orthorhombic Ir2Si (100) [#62], 13.1 Å thick layer by DFT-PBEsol -> E_vac − E_F 5.0 eV